Simulation summary

formula & space group & theory & result \\
\hline
ordered K$_{1.5}$Na$_{0.5}$PO$_{3}$F & P$\bar{3}$m1 & hybrid DFT (HSE06) & ε$_{∞}$ 2.11; frequency of the softest optical mode at the Brillouin-zone center 42 1/cm; highest Γ-point phonon frequency including LO–TO splitting 1238 1/cm \\
InC2N3 & Ama2 & DFT (r2SCAN) & ε$_{∞}$ 4.73 \\
LaSrLiCl$_{6}$ & P3 & DFT (r2SCAN) & ε$_{∞}$ 3.37 \\
MoNbCsO$_{6}$ & Ima2 & hybrid DFT (HSE06) & ε$_{∞}$ 4.14; frequency of the softest optical mode at the Brillouin-zone center 44 1/cm; highest Γ-point phonon frequency including LO–TO splitting 990 1/cm \\